Brittle cleavage along a (111) sheet of Ga solutes occupying Si lattice sites in cubic silicon (Si) (Fd3̄m, #227) (gallium sheet concentration 1.95/nm², equivalent to 1 in every 4 primitive planar cells, neutral supercell, split at an interlayer distance of 2.36 Å) was studied in r²SCAN (remark: not checked against measurements), where its change in the rigid work of separation per Ga atom (from the pure crystal's) equals -0.56 eV, its peak traction (in rigid separation) equals 21.1 GPa and its relative change in the peak traction (from the pure crystal's) equals -5.0 %.